Simulation summary

tetragonal In8PAs7 in I-42m, P = 0.5 GPa
functional: GFN1-xTB (tight binding)
V/N: 27.6 Å3/atom

AuAl in Cmmm
functional: PBEsol
V/N: 16.4 Å3/atom

tetragonal LaSi2NbO8 in I-4m2
functional: PBE
theoretical smallest valence-to-conduction band gap at the same k-point: 2.412 eV

triclinic Sr3Ru2CoO9 in P-1
functional: r²SCAN
highest spin moment of any atom: 2.770 μ_B

orthorhombic ScInN2 in Pmn2_1, uniaxial [001] strain of +0.8%
functional: r²SCAN
wavenumber of the lowest-lying optical phonon at the Brillouin zone centre (negative if imaginary): 98.59 cm-1
one-third of the trace of the high-frequency dielectric tensor: 6.359
polarization-averaged long-wavelength refractive index: 2.522

rhombohedral AgAu3Se2 in R-3m
functional: PBEsol
V/N: 19.8 Å3/atom

PbMnCl2I2, sheet, in-plane εxx = εyy = +4.8%
functional: PBEsol+U
magnetization M: 0.83 Bohr magnetons per atom

AlPt3 in Pm-3m
functional: LDA
V/N: 14.3 Å3/atom

hexagonal LiMg7 in P-6m2, +1% isotropic strain within the (0001) plane
functional: MEAM (force field)
energy difference ΔE with respect to the unstrained lattice: 0.913 meV per atom
average in-plane normal stress (+ tensile, − compressive): 0.629 GPa

hexagonal tin(IV) oxide in P6_222
functional: PBE+D3(BJ)
theoretical band gap: 1.77 eV
experiment: SnO2 (phase not stated): band gap = 3.6 eV (bulk, approximate)

SiGe5N8 in Pm, +0.75% shear strain between [010] and [001]
functional: GLLB-SC
CBM effective mass: 0.29 mₑ

monoclinic HfTi2IrSi4 in Pm
functional: PBE
V/N: 15.2 Å3/atom